DFT results

crystal & space group & case & functional & remark & result \\
\hline
SrCu2SnSe4 & Ama2 & - & PBEsol & - & formation energy -0.69 eV/atom \\
AgCuAl2 & R3m & - & PET-MAD-S 1.6 (machine-learned potential) & - & volume 15.1 Å³/atom \\
ordered W$_{0.75}$Mo$_{0.25}$Te$_{2}$ & Pm & - & PBEsol & - & density of states within about 0.4 eV of the Fermi level 0.315 states/eV per atom \\
ReMo$_{3}$S$_{8}$ & P$\bar{6}$m2 & +1.5% (0001) biaxial strain & PBE+D3(BJ) & - & computed band gap 0.00 eV \\
Ti$_{3}$YLa$_{2}$O$_{9}$ & P$\bar{3}$m1 & - & PBE & - & formation energy -3.13 eV/atom \\
HfSi$_{2}$ & Immm & - & PBE & without LO-TO splitting & highest zone-center phonon frequency 275 cm-1 \\
NiCuRu$_{2}$ & Pmmm & - & LAK & - & density of states within about 0.2 eV of the Fermi level 1.026 states/eV per atom; mean Fermi velocity 3.685 10⁵ m/s \\
trigonal Ge$_{2}$Bi$_{2}$Te$_{5}$ & - & -1.5% (0001) biaxial strain & r2SCAN+rVV10 & - & energy relative to the unstrained cell 3.772 meV/atom; mean in-plane stress, positive in tension -1.268 GPa \\
ordered In$_{0.75}$Ga$_{0.25}$Se & P3m1 & +1% (0001) biaxial strain & PBE+D3(BJ) & - & lattice constant a 4.006 Å; lattice constant c 16.48 Å; density 5.293 g/cm³; mean distance to the nearest neighbour 2.626 Å; shortest distance from Ga to its first shell of neighbours 2.552 Å; longest distance from Ga to its first shell of neighbours 2.629 Å \\
Hf2TaC2N & P-3m1 & - & MACE-MPA-0 (machine-learned potential) & - & formation energy -1.22 eV/atom \\
La$_{2}$O$_{2}$Se & P$\bar{3}$m1 & - & PBEsol & without LO-TO splitting & highest zone-center phonon frequency 388 cm-1 \\
Zn$_{3}$Be$_{2}$S$_{3}$Se$_{2}$ & R3m & - & PBEsol & - & volume 18.4 Å³/atom \\
Sn3C3Si2 & P3m1 & - & PBEsol & - & volume 16.5 Å³/atom \\
ZrSiSe$_{4}$ & Cmmm & - & PBE & - & density 5.013 g/cm³; mean distance to the nearest neighbour 2.528 Å; lattice constant a 8.740 Å; lattice constant b 8.947 Å; lattice constant c 3.687 Å; mean distance from the Se site to its first shell of neighbours 2.498 Å \\
Al$_{2}$CoB$_{6}$ & R$\bar{3}$m & - & PBE & not the ground state & formation energy -0.03 eV/atom \\
MoSiC$_{2}$ & P6$_{3}$mc & +1% (0001) biaxial strain & PBE & - & lowest optical phonon at the zone centre (negative if imaginary) 80.57 cm⁻¹ \\